First-principles data

Ge8Te5Se3, sheet by DFT (PBE) -> ionization energy 4.32 eV
tetragonal YZnAsO [P4/nmm, No. 129], (100) face, slab thickness = 7.9 Å by HSE06@PBE -> ionization energy 4.10 eV
rutile hafnium oxide, (100) face, slab thickness = 9.7 Å by HSE06@PBE -> ionization energy 8.96 eV
monoclinic Bi₂ScSbSe₂Te₄ [Pm, No. 6], 2D slab, 1 ML by MS2 (remark: doubtful) -> ionization energy 5.42 eV
InGaSeTe [R3m], sheet, 2 layers by optB88-vdW (remark: doubtful) -> ionization energy 5.00 eV
Mo₃Te₂Se₄, 2D slab by DFT (PBE) -> ionization energy 5.08 eV
In4NP2As [R3m], (11-20) surface, 4.1 Å film by DFT-LDA -> ionization energy 5.41 eV
trigonal CaPb₃I₈ [P3̄m1, No. 164], 2D slab, thickness of 2 layers by PBE+D3(BJ) -> ionization energy 6.33 eV
rhombohedral GaAlO₃ [R3c, No. 161], (112̄0) face, slab thickness = 4.9 Å by DFT (PBEsol) -> ionization energy 6.84 eV
tetragonal MgPb₃O₄ [I4mm, No. 107], 2D slab, thickness of 2 layers by HSE06@PBE (remark: doubtful) -> ionization energy 5.18 eV
tetragonal ordered In₀.₅Al₀.₅N [I4̄2d, No. 122], (110) face, slab thickness = 8.3 Å by HSE06@PBE -> ionization energy 6.08 eV
trigonal Zn₄SSe₂Te [P3m1, No. 156], (112̄0) face, slab thickness = 4.1 Å by DFT (PBE) -> ionization energy 5.94 eV
Na6SbBi [P-6m2], (11-20) surface, 5.4 Å film by DFT (PBE) -> ionization energy 2.96 eV
tetragonal Ga₂AlP₂As [I4̄m2, No. 119], (100) face, slab thickness = 5.9 Å by DFT (PBEsol) -> ionization energy 5.29 eV
TiSnS4 [Imma], (110) surface, 10.2 Å film by DFT-LDA -> ionization energy 6.36 eV
chalcopyrite CdSiAs2 [I-42d], (110) surface, 8.5 Å film by HSE06@PBE -> ionization energy 5.48 eV